Computed values

Within HSE06 hybrid DFT, HgZn₂F₆ (Pmn2₁, orthorhombic) is found to have a calculated VBM–CBM gap of 3.3 eV. Cs2CdI2Cl4 (P4/mmm) was studied in HSE06 hybrid DFT, where its calculated VBM–CBM gap equals 2.6 eV. Sc₂NiB₆ (P2/m, monoclinic) was studied in DFT (PBE), where its calculated VBM–CBM gap equals 0.0 eV. Within DFT (PBE), Rb2AuSn (I-42m) is found to have a calculated VBM–CBM gap of 0.6 eV.